Computed values

Calculations on a neutral Ni vacancy (next to 2 Fe, 2 Mn and 8 Ni) in Mn2FePt2Ni7 [Cmmm] (24-atom cell) with r²SCAN yield a mean outward shift of the defect site's first shell of neighbours of -0.011 Å and a largest shift of a host atom of 0.069 Å.

Calculations on a neutral V-on-Y antisite in scheelite-type YVO4 [I41/a] (24-atom cell) with r²SCAN yield a mean outward shift of the defect site's first shell of neighbours of -0.043 Å and a largest shift of a host atom of 0.147 Å.

Calculations on a neutral N-site vacancy (VN) (site 3 of 7) in NbZr₅HfN₇ [R3m] (42-atom cell) with r²SCAN yield a mean outward shift of the defect site's first shell of neighbours of -0.033 Å and a largest shift of a host atom of 0.081 Å.

With r²SCAN, we obtain for neutral antisite Ge on the W sublattice (GeW) in Ru₃WGe₄ [R3] (32-atom cell) a mean outward shift of the defect site's first shell of neighbours of 0.001 Å and a largest shift of a host atom of 0.218 Å.

With r²SCAN, we obtain for a neutral Ni-on-Ru antisite in WRuNi2 [P4/mmm] (32-atom cell) a mean outward shift of the defect site's first shell of neighbours of -0.029 Å and a largest shift of a host atom of 0.040 Å.

Calculations on neutral antisite Rh on the Ta sublattice (RhTa) in NiRh₂Ta [P4/mmm] (32-atom cell) with r²SCAN yield a mean outward shift of the defect site's first shell of neighbours of -0.007 Å and a largest shift of a host atom of 0.035 Å.

Calculations on neutral antisite Y on the Bi sublattice (YBi) in BiYO₂F₂ [P-4m2] (24-atom cell) with r²SCAN yield a mean outward shift of the defect site's first shell of neighbours of -0.071 Å and a largest shift of a host atom of 0.124 Å.

Calculations on a neutral Zr-on-Pd antisite in ZrTi2PdO [I4/mcm] (30-atom cell) with r²SCAN yield a mean outward shift of the defect site's first shell of neighbours of 0.032 Å and a largest shift of a host atom of 0.071 Å.

With r²SCAN, we obtain for neutral antisite Ti on the Hf sublattice (TiHf) in TiHfSe₄ [Imma] (24-atom cell) a mean outward shift of the defect site's first shell of neighbours of -0.079 Å and a largest shift of a host atom of 0.090 Å.

Calculations on a neutral Ti vacancy (6-fold site) in Ti4C3Bi [R-3m] (32-atom cell) with r²SCAN yield a mean outward shift of the defect site's first shell of neighbours of 0.094 Å and a largest shift of a host atom of 0.109 Å.

Calculations on neutral antisite Hg on the Te sublattice (HgTe) (next to 3 Cd and 1 Hg) in HgCdSeTe [P3m1] (32-atom cell) with r²SCAN yield a mean outward shift of the defect site's first shell of neighbours of -0.013 Å and a largest shift of a host atom of 1.222 Å.

Calculations on a neutral Sb vacancy (site 2 of 4) in InGa5Sb6 [R3] (24-atom cell) with r²SCAN yield a mean outward shift of the defect site's first shell of neighbours of -0.405 Å and a largest shift of a host atom of 2.071 Å.

With r²SCAN, we obtain for neutral antisite Y on the Pt sublattice (YPt) in Al₃Pt₂Y [P-3m1] (54-atom cell) a mean outward shift of the defect site's first shell of neighbours of 0.163 Å and a largest shift of a host atom of 0.180 Å.

With PBEsol, we obtain for a neutral Ni-site vacancy (VNi) in Al₅NiMo₂ [P4/mmm] (32-atom cell) a mean outward shift of the defect site's first shell of neighbours of 0.001 Å and a largest shift of a host atom of 0.015 Å.

Calculations on neutral antisite Zn on the Cd sublattice (ZnCd) in Zn₂CdMgO₄ [I-4] (32-atom cell) with HSE06 yield a mean outward shift of the defect site's first shell of neighbours of -0.162 Å and a largest shift of a host atom of 0.165 Å.

Calculations on a neutral O-site vacancy (VO) (next to 1 Fe and 1 Li) in Pb₂FeLiO₆ [R3] (40-atom cell) with r²SCAN yield a mean outward shift of the defect site's first shell of neighbours of 0.218 Å and a largest shift of a host atom of 0.353 Å.

With r²SCAN, we obtain for a neutral Ti-on-Ir antisite in TiIrO4 [Pmn21] (48-atom cell) a mean outward shift of the defect site's first shell of neighbours of -0.018 Å and a largest shift of a host atom of 0.073 Å.

Calculations on neutral antisite In on the As sublattice (InAs) (site 1 of 3) in Al₂In₅PAs₆ [I-4m2] (28-atom cell) with r²SCAN yield a mean outward shift of the defect site's first shell of neighbours of 0.148 Å and a largest shift of a host atom of 0.211 Å.

With r²SCAN+D3(BJ), we obtain for a neutral S-on-Se antisite (site 1 of 9) in Ta4MoSSe9 [R3m] (45-atom cell) a mean outward shift of the defect site's first shell of neighbours of -0.038 Å and a largest shift of a host atom of 0.039 Å.

With r²SCAN, we obtain for neutral antisite Ta on the Nb sublattice (TaNb) (site 2 of 3) in Nb₆Ta [I4/mmm] (35-atom cell) a mean outward shift of the defect site's first shell of neighbours of 0.009 Å and a largest shift of a host atom of 0.023 Å.

Calculations on neutral antisite Rh on the Sn sublattice (RhSn) in Sn₄Rh [C2/m] (30-atom cell) with r²SCAN yield a mean outward shift of the defect site's first shell of neighbours of 0.260 Å and a largest shift of a host atom of 1.104 Å.

Calculations on a neutral Sc-on-Mg antisite (site 1 of 2) in Mg3Sc4Hf [P4/mmm] (32-atom cell) with r²SCAN yield a mean outward shift of the defect site's first shell of neighbours of 0.011 Å and a largest shift of a host atom of 0.026 Å.

With r²SCAN, we obtain for a neutral Sr vacancy in Sr2Ag5Ga3 [P-4m2] (30-atom cell) a mean outward shift of the defect site's first shell of neighbours of -0.016 Å and a largest shift of a host atom of 0.071 Å.

Calculations on a neutral Sr vacancy in SrCu4As2 [P42/mnm] (28-atom cell) with r²SCAN yield a mean outward shift of the defect site's first shell of neighbours of -0.045 Å and a largest shift of a host atom of 0.138 Å.